DFT results

| Crystal | Symmetry | System | Functional | Remark | Orientationally averaged effective hole mass (harmonic average) [m0] |
|---|---|---|---|---|---|
| RuSbS | #4 | - | r²SCAN | - | 0.672 |
| BaSrPtO3 | #12 | - | AM05 | doubtful: the gap is so narrow that the bands may be inverted | 1.493 |
| Mg4ZnCd3Te8 | #5 | - | r2SCAN+D3(BJ) | - | 0.348 |
| AlCl3 | #148 | free-standing 2D crystal, 1 monolayer | r2SCAN+D3(BJ) | doubtful | 1.917 |